Calculated properties

Within r²SCAN+rVV10, a silver adatom on molybdenum (110) is found to have a distance to the nearest Mo atom (at its lowest site) of 2.74 Å, a height above the clean surface's outermost atom (at its lowest site) of 2.19 Å, a Bader charge (at its lowest site) of -0.25 e and a magnitude of its Hirshfeld spin moment (at its lowest site) of 0.00 μB.